Simulation summary

crystal; space group; case; method; remark; result
LiRhSiTi; F-43m; -; PET-OMAD-S (machine-learned potential); without LO-TO splitting; highest optical phonon frequency at Γ 456 cm^-1
As2Ni2Sr; I4/mmm; under biaxial strain of +3% in the (100) plane; OFR2; -; cell volume per atom 18.4 Å³/atom
Hf2MoNi; P4/mmm; -; DFT-r2SCAN; doubtful: differences from other cells or methods may come from unequal k-meshes, smearings or other settings; lowest optical-branch frequency at the BZ center (negative for an imaginary mode) 72.86 cm^-1
CP2Rb2; C2/m; -; optB86b-vdW; doubtful; reciprocal of the direction-averaged inverse hole effective mass 1.292 m_0